Simulation summary

DFT-PBEsol predicts that CCdO (space group I212121) has a cell length a of 3.726 Å, a c-axis lattice parameter of 8.641 Å, a crystal density of 4.503 g/cm³, an average distance from each atom to its closest neighbor of 1.678 Å, a d_min(C–first shell) of 1.429 Å and a longest C bond length in the first coordination shell of 1.429 Å. PET-OMat-S (machine-learned potential) predicts that CoPtAl (space group P3m1) has a C44 of 65.83 GPa, a νH of 0.313, a polycrystalline P-wave velocity of 4.733 km/s, a S-wave velocity of the polycrystalline material of 2.471 km/s and a Debye characteristic temperature from elastic data of 345.0 K. optB88-vdW predicts that Au2Ge2Te5 (space group P-3m1) (lattice parameters set to Ge2Sb2Te5 values) (remark: doubtful) has an electronic density of states near the Fermi level (within about 0.2 eV) of 0.825 states/eV per atom. DFT-HSE06 predicts that As2F4GeMo (space group Amm2) has a theoretical E_gap of 1.52 eV.